cleavage of the Si–N bond by aqueous F⁻ in the Si(OH)3-NHSi(CH3)3 cluster model of SiCN, associative pathway, 3 additional explicit waters, etchant concentration 1 mol/L by LC-ωPBE-D3(BJ)/SMD//B3LYP-D4 (remark: this method missed its lab check) -> Gibbs free energy of the fourth transition state (Si-N bond cleavage) relative to the separated reactants at 25 °C 49.3 kJ mol⁻¹, G_rel of the product complex (25 °C, reference: infinitely separated reactants) 8.9 kJ mol⁻¹
tin silicate model compound Si(OH)3-OSn(OH)3 undergoing Si–O cleavage by HF2⁻ in aqueous medium, associative pathway, 3 additional explicit waters, etchant concentration 1 mol/L by ωB97M-V/SMD//B3LYP-D4 (remark: this method missed its lab check; includes the metal's uptake of water; the metal may hold too few waters; forms with a further bridge, which can be much lower, were left out) -> free-energy change at 25 °C on going from the separated reactants to the fourth transition state (in which Si–O breaks and H is transferred) -23.6 kJ mol⁻¹, G_rel of the product complex (25 °C, reference: infinitely separated reactants) -56.1 kJ mol⁻¹
H3PO4-assisted hydrolysis of the Si–N bond in the silicon nitride cluster model Si(NH2)3-N(SiH3)2 in aqueous solution, associative pathway, 3 additional explicit waters, etchant concentration 1 mol/L by PBE0-D3(BJ)/SMD//B3LYP-D4 (remark: this method missed its lab check) -> Gibbs energy of the fourth transition state relative to the separated reactants (Si-O forms and H transfer, 25 °C) -11.7 kJ/mol, ΔG of adduct intermediate IM4 with respect to the separate reactants at 25 °C -81.0 kJ mol⁻¹, ΔG(TS5) vs. separated reactants (H transfer, 25 °C) -48.6 kJ mol⁻¹, G_rel of the 5th intermediate (adduct, T = 25 °C, referenced to separated reactants) -51.2 kJ mol⁻¹, TS6 Gibbs energy vs. free reactants (Si-N bond rupture, 25 °C) -19.4 kJ mol⁻¹, G_rel of the product complex (25 °C, reference: infinitely separated reactants) -92.0 kJ mol⁻¹
Si–N bond cleavage in the silicon nitride cluster model SiF3-N(SiH3)2 by F⁻ with NH4⁺ in aqueous solution, 3 additional explicit water molecules, 1 M preassociated etchant, associative pathway by r2SCAN-D4/SMD//B3LYP-D4 (remark: this method missed its lab check) -> Gibbs energy ΔG of the 2-fold H-transfer transition state TS4 referenced to the separate reactants at 25 °C -13.3 kJ mol⁻¹, ΔG of adduct intermediate IM4 with respect to the separate reactants at 25 °C -34.0 kJ mol⁻¹, Gibbs free energy of the fifth transition state (Si–N bond cleavage) relative to the separated reactants at 25 °C -31.3 kJ mol⁻¹, G_rel of the product complex (25 °C, reference: infinitely separated reactants) -53.5 kJ mol⁻¹
the aqueous cleavage of the Si-O bond of Si(OSiH3)2Cl-OSiH3 (a cluster model of SiO2) by water, 3 further explicit waters, in pure water, associative path by ωB97M-V/SMD//B3LYP-D4 (remark: this method missed its lab check) -> Gibbs free energy of the fourth transition state (Si-O bond cleavage) relative to the separated reactants at 25 °C 56.4 kJ mol⁻¹, G_rel of the product complex (25 °C, reference: infinitely separated reactants) 29.5 kJ mol⁻¹
Si–O bond cleavage in SiF3-OAs(OH)2 (a cluster model of As-doped oxide) by aqueous H3PO4, associative pathway, 3 additional explicit waters, etchant concentration 1 mol/L by r2SCAN-D4/SMD//B3LYP-D4 (remark: this method missed its lab check) -> Gibbs free energy of the fourth transition state (Si-O bond cleavage) relative to the separated reactants at 25 °C 37.7 kJ mol⁻¹, G_rel of the product complex (25 °C, reference: infinitely separated reactants) 17.2 kJ mol⁻¹
aqueous Si(NH2)3-NHBH2 + HF + H3O⁺ reaction (Si–N cleavage, SiBN cluster model), 3 additional explicit water molecules, 1 M preassociated etchant, associative pathway by ωB97M-V/SMD//B3LYP-D4 (remark: this method missed its lab check) -> ΔG‡ of TS4 measured from the separated reactants (Si–F bond-forming step, 25 °C) -80.0 kJ mol⁻¹, ΔG of adduct intermediate IM4 with respect to the separate reactants at 25 °C -166.0 kJ mol⁻¹, Gibbs energy of the fifth transition state relative to the separated reactants (Si-N breaks and 2 H transfers, 25 °C) -47.7 kJ/mol, G_rel of the product complex (25 °C, reference: infinitely separated reactants) -166.9 kJ mol⁻¹
Si–N bond scission by aqueous HF/CH3COOH in the SiN_x model cluster SiF3-N(SiH3)2, 3 additional explicit water molecules, 1 M preassociated etchant, associative pathway by ωB97M-V/SMD//B3LYP-D4 (remark: this method missed its lab check; in ωB97M-V/SMD it lies below a neighboring minimum, so is no barrier from that side) -> relative Gibbs energy of TS4 (hydrogen transfer, 25 °C, separated reactants taken as zero) -28.8 kJ mol⁻¹
aqueous cleavage of the Si-O bond of SiF3-OSi(CH3)3 (a cluster model of a silylated oxide or low-k film) by H3PO4, associative pathway, 3 additional explicit waters, etchant concentration 1 mol/L by ωB97M-V/SMD//B3LYP-D4 (remark: this method missed its lab check) -> Gibbs free energy of the fourth transition state (Si-O bond cleavage) relative to the separated reactants at 25 °C 56.0 kJ mol⁻¹, G_rel of the product complex (25 °C, reference: infinitely separated reactants) 38.7 kJ mol⁻¹
H3PO4-facilitated water attack on cluster-modeled SiO2 (Si(OH)2F-OSiH3) with Si-O bond rupture in an aqueous medium, associative pathway, 3 additional explicit waters, etchant concentration 1 mol/L by DLPNO-CCSD(T)/CBS//B3LYP-D4 plus ωB97M-V/SMD solvation (remark: this method missed its lab check) -> Gibbs free energy of the fourth transition state (Si-O bond cleavage) relative to the separated reactants at 25 °C 60.9 kJ mol⁻¹, G_rel of the product complex (25 °C, reference: infinitely separated reactants) 34.3 kJ mol⁻¹
F⁻-induced Ge-Ge bond breaking in GeF3-GeH3 (a germanium cluster model) in water, associative pathway, 3 additional explicit waters, etchant concentration 1 mol/L by r2SCAN-D4/SMD//B3LYP-D4 (remark: this method missed its lab check; in ωB97M-V/SMD it lies below a neighboring minimum, so is no barrier from that side) -> Gibbs energy ΔG of the 2-fold H-transfer transition state TS4 referenced to the separate reactants at 25 °C 93.1 kJ mol⁻¹
the aqueous cleavage of the Si-O bond of Si(OH)F2-OSiH3 (a cluster model of SiO2) by water, 3 further explicit waters, in pure water, associative path by ωB97M-V/C-PCM//B3LYP-D4 (remark: this method missed its lab check) -> Gibbs free energy of the fourth transition state (Si-O bond cleavage) relative to the separated reactants at 25 °C 45.1 kJ mol⁻¹, G_rel of the product complex (25 °C, reference: infinitely separated reactants) 20.5 kJ mol⁻¹
reaction of HF with SiF3–SnH3 (model compound for SiGeSn) that cleaves the Si–Sn linkage in aqueous solution, associative pathway, 3 additional explicit waters, etchant concentration 1 mol/L by r2SCAN-D4/SMD//B3LYP-D4 (remark: this method missed its lab check; in ωB97M-V/SMD it lies below a neighboring minimum, so is no barrier from that side) -> relative Gibbs energy of TS4 (hydrogen transfer, 25 °C, separated reactants taken as zero) 16.6 kJ mol⁻¹
aqueous Ge-Sn oxidation by CH3CO3H (GeSn cluster model: GeF3-SnH3), 3 additional explicit water molecules, 1 M etchant, stepwise oxidation by r2SCAN-D4/SMD//B3LYP-D4 (remark: this method missed its lab check) -> Gibbs energy of the fourth transition state relative to the separated reactants (Sn-O forms and Sn-O breaks, 25 °C) 29.2 kJ/mol, Gibbs energy of the fourth intermediate relative to the separated reactants (with the bond broken and nothing in its place, 25 °C) 26.3 kJ/mol, Gibbs energy of the fifth transition state relative to the separated reactants (Ge-O forms and O-O breaks, 25 °C) 50.4 kJ/mol, G_rel of the product complex (25 °C, reference: infinitely separated reactants) -372.8 kJ mol⁻¹
SiH(SiH3)F-SiH3 + HO2⁻ reaction in water (Si–Si bond oxidation, silicon cluster model), 3 additional explicit water molecules, 1 M etchant, stepwise oxidation by LC-ωPBE-D3(BJ)/SMD//B3LYP-D4 (remark: this method missed its lab check) -> Gibbs energy of the fourth transition state relative to the separated reactants (Si-O forms, Si-Si breaks, O-O breaks and H transfer, 25 °C) 17.3 kJ/mol, G_rel of the product complex (25 °C, reference: infinitely separated reactants) -542.3 kJ mol⁻¹
aqueous ring-opening hydrolysis of Si(OH)2NH(SiH2NH)2 (a cluster representing silicon nitride) via H3PO4-assisted Si–N cleavage at Si(OH)2-NH, associative pathway, 3 additional explicit waters, etchant concentration 1 mol/L by r2SCAN-D4/SMD//B3LYP-D4 (remark: this method missed its lab check) -> Gibbs free energy of the fourth transition state (Si-N bond cleavage) relative to the separated reactants at 25 °C 28.6 kJ mol⁻¹, G_rel of the product complex (25 °C, reference: infinitely separated reactants) -36.3 kJ mol⁻¹
the aqueous cleavage of the Si-N bond of Si(NH2)3-NHSiH3 (a cluster model of silicon nitride) by two HF, 3 further explicit waters, etchant at 1 mol/L, its parts already together, associative path by ωB97M-V/C-PCM//B3LYP-D4 (remark: this method missed its lab check; in ωB97M-V/SMD it lies below a neighboring minimum, so is no barrier from that side) -> relative Gibbs energy of TS4 (hydrogen transfer, 25 °C, separated reactants taken as zero) -50.8 kJ mol⁻¹
reaction of the HF2⁻ anion with Si(NH2)3–NHSi(CH3)3 (model compound for SiCN) that cleaves the Si–N linkage in water, associative pathway, 3 additional explicit waters, etchant concentration 1 mol/L by LC-ωPBE-D3(BJ)/SMD//B3LYP-D4 (remark: this method missed its lab check) -> Gibbs free energy of the fourth transition state (Si-N bond cleavage) relative to the separated reactants at 25 °C 16.1 kJ mol⁻¹, G_rel of the product complex (25 °C, reference: infinitely separated reactants) -12.7 kJ mol⁻¹
aqueous cleavage of the Ti-N bond of Ti(OOH)(OH)2-NHTi(OH)3 (a cluster model of titanium nitride in peroxide) by HO2⁻ (keeping its O-O bond), with 3 extra explicit water molecules and 1 M etchant, route where the new group first attaches to the metal by r2SCAN-D4/SMD//B3LYP-D4 (remark: this method missed its lab check; includes the metal's uptake of water; the metal may hold too few waters; forms with a further bridge, which can be much lower, were left out) -> Gibbs free energy of the fourth transition state (Ti-N bond cleavage) relative to the separated reactants at 25 °C -51.2 kJ mol⁻¹, G_rel of the product complex (25 °C, reference: infinitely separated reactants) -126.9 kJ mol⁻¹
reaction of the HF2⁻ anion with SiF3–OSi(OH)2F (model compound for SiO2) that cleaves the Si–O linkage in water, associative pathway, 3 additional explicit waters, etchant concentration 1 mol/L by LC-ωPBE-D3(BJ)/SMD//B3LYP-D4 (remark: this method missed its lab check) -> Gibbs free energy of the fourth transition state (Si-O bond cleavage) relative to the separated reactants at 25 °C -25.4 kJ mol⁻¹, G_rel of the product complex (25 °C, reference: infinitely separated reactants) -48.5 kJ mol⁻¹
the aqueous cleavage of the Si-O bond of SiF3-OSiH3 (a cluster model of SiO2) by OH⁻, 3 further explicit waters, etchant at 1 mol/L, associative path by ωB97M-V/SMD//B3LYP-D4 (remark: this method missed its lab check) -> Gibbs free energy of the fourth transition state (Si-O bond cleavage) relative to the separated reactants at 25 °C -31.5 kJ mol⁻¹, G_rel of the product complex (25 °C, reference: infinitely separated reactants) -68.2 kJ mol⁻¹
aqueous cleavage of the Zn-O bond of Zn(OH)(H2O)2-OGa(OH)2(H2O) (a cluster model of an oxide of In, Ga, Zn or Sn, such as IGZO or ITO) by oxalic acid, with 3 extra explicit water molecules and 1 M etchant, route where the new group first attaches to the metal by r2SCAN-D4/SMD//B3LYP-D4 (remark: this method missed its lab check; includes the metal's uptake of water; the metal may hold too few waters; forms with a further bridge, which can be much lower, were left out) -> Gibbs free energy of the fourth transition state (Zn-O bond cleavage) relative to the separated reactants at 25 °C -49.5 kJ mol⁻¹, G_rel of the product complex (25 °C, reference: infinitely separated reactants) -73.8 kJ mol⁻¹
GeF3-H + HO2⁻ reaction (Ge–H oxidation in water), 3 additional explicit water molecules, 1 M etchant, stepwise oxidation by r2SCAN-D4/SMD//B3LYP-D4 (remark: this method missed its lab check) -> Gibbs energy ΔG of the 2-fold H-transfer transition state TS4 referenced to the separate reactants at 25 °C -31.1 kJ mol⁻¹, ΔG of adduct intermediate IM4 with respect to the separate reactants at 25 °C -32.9 kJ mol⁻¹, Gibbs energy of the fifth transition state relative to the separated reactants (H-O forms, Ge-H breaks and O-O breaks, 25 °C) -10.2 kJ/mol, G_rel of the product complex (25 °C, reference: infinitely separated reactants) -459.5 kJ mol⁻¹
Si(SiH3)2F-SiH3 + HO2⁻ reaction in water (Si–Si bond oxidation, silicon cluster model), 3 additional explicit water molecules, 1 M etchant, stepwise oxidation by ωB97M-V/SMD//B3LYP-D4 (remark: this method missed its lab check) -> Gibbs energy of the fourth transition state relative to the separated reactants (Si-O forms, Si-Si breaks, O-O breaks and H transfer, 25 °C) -2.8 kJ/mol, G_rel of the product complex (25 °C, reference: infinitely separated reactants) -541.8 kJ mol⁻¹
reaction of HF with SiF3–OSi(OH)3 (model compound for SiO2) that cleaves the Si–O linkage in aqueous solution, associative pathway, 3 additional explicit waters, etchant concentration 1 mol/L by LC-ωPBE-D3(BJ)/SMD//B3LYP-D4 (remark: this method missed its lab check) -> Gibbs free energy of the fourth transition state (Si-O bond cleavage) relative to the separated reactants at 25 °C 18.3 kJ mol⁻¹, G_rel of the product complex (25 °C, reference: infinitely separated reactants) 9.9 kJ mol⁻¹
Si–N bond rupture in the Si(OSiH3)2(NH2)-NHSiH3 cluster model of silicon oxynitride on acid hydrolysis by H3O⁺ in aqueous medium, associative pathway, 3 additional explicit waters, etchant concentration 1 mol/L by LC-ωPBE-D3(BJ)/SMD//B3LYP-D4 (remark: this method missed its lab check) -> Gibbs free energy of the fourth transition state (Si-N bond cleavage) relative to the separated reactants at 25 °C -11.3 kJ mol⁻¹, G_rel of the product complex (25 °C, reference: infinitely separated reactants) -49.2 kJ mol⁻¹
aqueous-phase attack of the H2F3⁻ ion that cleaves the Si–N bond of SiF3-N(SiH3)2 (a cluster representing silicon nitride), associative pathway, 3 additional explicit waters, etchant concentration 1 mol/L by PBE0-D3(BJ)/SMD//B3LYP-D4 (remark: this method missed its lab check; no saddle was found, so a constrained structure stands in for it) -> Gibbs free energy of the fourth transition state (Si-N bond cleavage) relative to the separated reactants at 25 °C -39.4 kJ mol⁻¹
the aqueous cleavage of the Ge-O bond of GeCl2(OH)-OGeH3 (a cluster model of GeO2) by water, 3 further explicit waters, in pure water, associative path by ωB97M-V/C-PCM//B3LYP-D4 (remark: this method missed its lab check) -> Gibbs free energy of the fourth transition state (Ge-O bond cleavage) relative to the separated reactants at 25 °C 24.7 kJ mol⁻¹, G_rel of the product complex (25 °C, reference: infinitely separated reactants) 17.9 kJ mol⁻¹
aq. Br2 oxidation of GaCl2(H2O)-AsH2 (Ga-As bond, GaAs cluster model), 3 additional explicit water molecules, 1 M etchant, stepwise oxidation by r2SCAN-D4/SMD//B3LYP-D4 (remark: this method missed its lab check; includes the metal's uptake of water; the metal may hold too few waters) -> Gibbs energy of the fourth transition state relative to the separated reactants (Ga-Br forms and As-Br breaks, 25 °C) -120.5 kJ/mol, Gibbs energy of the fourth intermediate relative to the separated reactants (with the bond whole and a new group other than water on the metal after the oxidant has split, 25 °C) -126.8 kJ/mol, Gibbs energy of the fifth intermediate relative to the separated reactants (with the bond whole and a new group other than water on the metal after the oxidant has split, 25 °C) -150.2 kJ/mol, Gibbs energy of the sixth transition state relative to the separated reactants (As-Br forms and H transfer, 25 °C) -123.6 kJ/mol, Gibbs energy of the sixth intermediate relative to the separated reactants (with the bond whole and a new group other than water on the metal after the oxidant has split, 25 °C) -153.9 kJ/mol, Gibbs energy of the seventh transition state relative to the separated reactants (Ga-As breaks, 25 °C) -131.9 kJ/mol
aqueous cleavage of the Hf-N bond of Hf(NH2)3-NHHf(NH2)3 (a cluster model of a nitrogen-rich nitride of Hf) by HF2⁻, with 3 extra explicit water molecules and 1 M etchant, route where the new group first attaches to the metal by ωB97M-V/C-PCM//B3LYP-D4 (remark: this method missed its lab check; includes the metal's uptake of water; the metal may hold too few waters; forms with a further bridge, which can be much lower, were left out) -> Gibbs free energy of the fourth transition state (Hf-N bond cleavage) relative to the separated reactants at 25 °C -335.0 kJ mol⁻¹, G_rel of the product complex (25 °C, reference: infinitely separated reactants) -413.5 kJ mol⁻¹
H3PO4-assisted hydrolysis of the Si–N bond in the silicon nitride cluster model Si(NH2)3-NH2 in aqueous solution, associative pathway, 3 additional explicit waters, etchant concentration 1 mol/L by DLPNO-CCSD(T)/CBS//B3LYP-D4 plus ωB97M-V/SMD solvation (remark: this method missed its lab check) -> Gibbs free energy of the fourth transition state (Si-N bond cleavage) relative to the separated reactants at 25 °C -31.5 kJ mol⁻¹, G_rel of the product complex (25 °C, reference: infinitely separated reactants) -123.0 kJ mol⁻¹
the aqueous cleavage of the Si-O bond of SiF3-OSi(NH2)3 (a cluster model of silicon oxynitride) by HF2⁻, 3 further explicit waters, etchant at 1 mol/L, associative path by r2SCAN-D4/SMD//B3LYP-D4 (remark: this method missed its lab check) -> Gibbs free energy of the fourth transition state (Si-O bond cleavage) relative to the separated reactants at 25 °C -26.6 kJ mol⁻¹, ΔG of adduct intermediate IM4 with respect to the separate reactants at 25 °C -46.4 kJ mol⁻¹, Gibbs energy of the fifth transition state relative to the separated reactants (Si-F forms, 25 °C) -30.5 kJ/mol, G_rel of the 5th intermediate (adduct, T = 25 °C, referenced to separated reactants) -75.1 kJ mol⁻¹, Gibbs energy of the sixth transition state relative to the separated reactants (4 H transfers, 25 °C) -35.5 kJ/mol, free energy of the sixth intermediate, an adduct, with respect to the isolated reactants at 25 °C -46.0 kJ mol⁻¹